Rb2MgCl2I2 (space group I4/mmm, No. 139), (100) surface plane, 5.1 Å film by DFT (PBEsol) => E_vac − E_VBM 5.77 eV
NiAuSn3 (space group P21/c), (001) surface, 8.4 Å film by hybrid DFT (HSE06) => DOS within ~0.2 eV of EF 0.263 states/eV per atom
Ta4AuC2As (space group P-6m2), Sb substituting for As, 1 in 4 by rev-vdW-DF2 (remark: doubtful: it includes the strain energy of another functional's geometry) => ΔE_sub 1.63 eV
BaSrPtSi (space group R3m, No. 160), (11-20) surface plane, 4.3 Å film by hybrid DFT (HSE06) => workfunction 2.64 eV
L12 YTl3 by DFT (r2SCAN) => DOS within ~0.2 eV of EF 0.469 states/eV per atom, average Fermi velocity 6.997 10⁵ m/s
Cs2GeF2Cl4 (space group I4/mmm, No. 139), substitutional Ga on the Ge site (Ga_Ge), 1 in 4 by r2SCAN+rVV10 (remark: doubtful) => total spin moment ms of the cell 0.422 μB, largest single-site spin moment (m_max) 0.044 μB
NaVF4 (space group P2_1/c, No. 14), substitutional O on the F site (O_F) (site 3 of 4), 1 in 32 by DFT (PBEsol) => ΔE_sub 0.12 eV
AuCu5 (space group Cmmm, No. 65), neutral Cu vacancy (V_Cu) (site 1 of 3), 36-atom cell by r2SCAN+SOC => DOS within ~0.4 eV of EF 0.290 states/eV per atom
Sr4ZnHg3O8 (space group R-3m) by SG4 => mixing energy relative to SrZnO2 and SrHgO2 in the R-3m structure 6.015 meV per atom
Hf2TaAu (space group P4/mmm, No. 123), neutral Ta antisite on the Hf site (Ta_Hf), 32-atom cell by r2SCAN+rVV10+SOC => DOS within ~0.4 eV of EF 0.828 states/eV per atom
CaAlB3O7 (space group Cmme, No. 67), substitutional Cd on the Al site (Cd_Al), 1 in 4 by DD-r2SCANH => theoretical largest eigenvalue gap in the neighborhood of the Fermi level 5.772 eV, theoretical gap between the highest occupied and lowest unoccupied levels 2.698 eV, total spin moment ms of the cell 1 μB, largest single-site spin moment (m_max) 0.247 μB
Mg2SnSiN4 (space group I-4, No. 82), substitutional Al on the Si site (Al_Si), under -1.5% of biaxial strain in the (001) plane, 1 in 4 by DFT (LDA) (remark: doubtful: it includes the strain energy of another functional's geometry) => ΔE_sub 2.43 eV
Ir2Ni5Ga (space group Fmmm, No. 69), (110) surface plane, 4.2 Å film by HSE12s (remark: doubtful: it includes the strain energy of another functional's geometry) => surface energy σ 0.11 J/m^2
Nb2CoAl3 (space group P63/mmc), (10-10) surface, 13.3 Å film by optB86b-vdW => workfunction 4.12 eV
TaVW4 (space group P4/mmm, No. 123), (110) surface plane, 8.9 Å film by BEEF-vdW => workfunction 4.92 eV
VNi6In (space group P4/mmm, No. 123), neutral interstitial N (N_i), 32-atom cell by hybrid DFT (HSE06) => DOS within ~0.4 eV of EF 0.380 states/eV per atom